DFT results

rhombohedral ordered InP$_{0.25}$As$_{0.75}$ (space group R3m) by GFN1-xTB (tight binding) => mean atomic volume 28 A^3/atom
tetragonal Mn$_{8}$PdSi$_{2}$Sb$_{4}$ (space group I$\bar{4}$2m) by DFT (PBE) => mean atomic volume 15 A^3/atom
Pb6SSe2Te3 (space group C2/m) by r2SCAN meta-GGA => computed lowest direct bandgap 0.793 eV
monoclinic LaScBr$_{4}$Cl$_{2}$ (space group Pm), +1.5% uniaxial strain along [001] by r2SCAN meta-GGA => lattice parameter a 8.572 angstrom, unit-cell edge length b 3.779 angstrom, cell parameter along the c axis 8.888 angstrom, calculated density 3.713 g cm⁻³, mean nearest-neighbour (NN) spacing 2.789 angstrom, shortest La nearest-neighbour distance 2.805 angstrom